## a shorted capacitor of polar (Pca21) Hf0.5Zr0.5O2 (001) between Si-ended CoSi2(001) electrodes, 8 cation planes thick, ordered alloy, fluorite-type CoSi2 strained to fit the film, abrupt single-domain model, polarization counted from cubic fluorite, with 1 O removed for each outermost cation at its top interface, polarized toward the top interface
LDA on r2SCAN+rVV10 geometries results
remark: not checked against measurements; the electrode is strained by up to 5.1%; includes any change in the interface's reconstruction
energy change from the stoichiometric interface (relative to O2 at 0 K, uncorrected): 4.90 eV per O removed